Simulation summary

tungsten carbide in P6$_3$mc / rev-vdW-DF2 / c$_{13}$ 223.8 GPa / c$_{33}$ 583.1 GPa / c$_{44}$ 36.65 GPa / Poisson's ratio from the Hill-averaged bulk and shear moduli 0.390 / longitudinal wave speed c$_L$ in a polycrystal 5.254 km s⁻¹ / S-wave velocity of the polycrystalline material 2.233 km s⁻¹ [experimental value: WC (P-6m2): Poisson's ratio 0.21 (ceramic, typical value), longitudinal speed of sound 7060 m/s (ceramic, hot-pressed armor-grade), transverse speed of sound 4.18 km/s (ultrasonic)]
Fe3PtPdNi in Amm2, +1.6% uniaxial strain along [100] / SevenNet-0 (machine-learned potential) / ΔE vs. the undeformed cell 1.468 meV atom⁻¹ / uniaxial stress σ (positive in tension) 2.174 GPa